Simulation summary

HfTiO₄ [C2/m], (100)-oriented surface, 10.0 Å film / PW91 / electron affinity (EA) 4.08 eV